First-principles data

- tetragonal Rh3Cu(110) in I4/mmm, no. 139: r2SCAN meta-GGA surface energy 2.36 J m-2
- orthorhombic Cs2TiTe3(311) in Cmcm, no. 63: r2SCAN+rVV10 surface energy 0.24 J m-2
- orthorhombic CdBe3Se4(110) in Pna21, no. 33: r2SCAN+rVV10 surface energy 0.57 J m-2
- rhombohedral CaSn2Te4(0001) in R-3m, no. 166: r2SCAN+rVV10 surface energy 0.18 J m-2
- tetragonal dicobalt boride(332) in I4/mcm, no. 140: r2SCAN meta-GGA surface energy 2.77 J m-2
- Na2S2O7 in C2, (11-1) surface: r2SCAN meta-GGA surface energy 0.22 J m-2
- tetragonal lanthanum copper oxyselenide(102) in P4/nmm, no. 129: r2SCAN meta-GGA surface energy 0.60 J m-2
- monoclinic tungsten digermanide(20-1) in C2/m, no. 12: r2SCAN meta-GGA surface energy 1.04 J m-2
- Li3LaN2 in Pmc21, (011) surface: r2SCAN meta-GGA surface energy 0.86 J m-2
- monoclinic Li4Cu2SbAsS8(20-1) in Cm, no. 8: r2SCAN meta-GGA (remark: perhaps lowered by a distortion) surface energy 0.29 J m-2
- trigonal Ni4O7(01-12) in P3m1, no. 156: r2SCAN meta-GGA (remark: may be polar) surface energy 0.73 J m-2
- cubic Ac2Th2O7(331) in Fd-3m, no. 227: r2SCAN+rVV10 surface energy 1.16 J m-2
- monoclinic LiMgMnIn12Ga2As16(011) in C2, no. 5: r2SCAN+rVV10 surface energy 0.71 J m-2
- orthorhombic silicon monoselenide(010) in Cmc21, no. 36: r2SCAN+rVV10 surface energy 0.15 J m-2
- orthorhombic BaLu2S4(100) in Pnma, no. 62: r2SCAN+rVV10 surface energy 0.84 J m-2
- tetragonal Mo4Zn3Al8Si(001) in P4/mmm, no. 123: r2SCAN meta-GGA surface energy 1.93 J m-2
- monoclinic Sc2TiO5(10-4) in P21/m, no. 11: r2SCAN meta-GGA surface energy 1.04 J m-2
- KBaTi4Si8O24 in C2/m, (001) surface: r2SCAN meta-GGA surface energy 0.31 J m-2
- cubic AgAsO3(210) in Fd-3m, no. 227: r2SCAN meta-GGA (remark: perhaps lowered by a distortion) surface energy 0.80 J m-2
- hexagonal Pt2ZrAl(20-23) in P63/mmc, no. 194: DFT (PBEsol) surface energy 2.15 J m-2
- rhombohedral LuTi2B6(11-23) in R-3m, no. 166: r2SCAN meta-GGA surface energy 2.82 J m-2
- orthorhombic OsIr2(101) in Immm, no. 71: r2SCAN+rVV10 surface energy 3.19 J m-2
- orthorhombic Cu2NiIn(010) in Cmcm, no. 63, treated as non-magnetic: r2SCAN meta-GGA surface energy 1.30 J m-2
- monoclinic Ta2Nb3C4(101) in C2/m, no. 12: r2SCAN meta-GGA surface energy 2.09 J m-2